Simulation summary

crystal, symmetry, system, functional, a-axis lattice constant [Å], "doped-site bond distance d_avg, averaged over the 2 nearest neighbours [Å]", per-atom volume change ΔV/V_0 [%]
NaAg3S2, Fd-3m, "Au substitutional on Ag (AuAg), 1 out of 12", HSE06, 12.53, 2.347, 0.305